Simulation summary

HISS run on near-interfacial oxygen vacancy in the SiO2/Si(001) system, 3.9 Å into the amorphous SiO2 from interface 2, at a site bonded to 2 Si (remark: one site in one model; shallow levels aren't counted) finished: thermodynamically stable charge state across the entire band gap of Si = 0.00 e